First-principles data

Formula  System  Method  Remark  Core-level C 1s binding energy (from the vacuum level of the adsorbate-free surface, calibrated to one measured line) [eV]
α-cristobalite SiO2 (101) with silanol number αOH = 4.9 nm⁻² (single silanols)  C atom (in C10H24N3W; bonded to N and 3 C; one of 2 alike) of the adsorbed product of the step O-H* + W(NtBu)2(NMe2)2 → O-W(NtBu)2(NMe2)* + HNMe2, adsorption density 0.61 nm⁻²  HSE06 ΔSCF on r2SCAN+rVV10 geometries  its lab check passed, but had no case like this; the product may have lower forms  291.25